Task: estimate the r²SCAN+rVV10 result for a short-circuited Ir(001)/PbTiO3(001)/Ir(001) capacitor with a tetragonal P4mm film (16 cation planes thick, ending in TiO2 below and PbO above, fcc Ir strained to fit the film, abrupt single-domain model, polarized away from the top interface, planes counted from the interface that the polarization points away from) (remark: not checked against measurements).
Answer: DOS(E_F) of cation plane 7 7.9e-05 per eV per cation, DOS(E_F) of cation plane 8 0.00060 per eV per cation, DOS(E_F) of cation plane 9 0.00052 per eV per cation, DOS(E_F) of cation plane 10 0.047 per eV per cation, DOS(E_F) of cation plane 11 0.0026 per eV per cation and DOS(E_F) of cation plane 12 0.31 per eV per cation

Task: estimate the DFT-PBEsol result for a Sb adatom on bare AlN(10-10) (remark: not checked against measurements).
Answer: adsorption energy referenced to the isolated gas-phase atom (negative if bound) -2.432 eV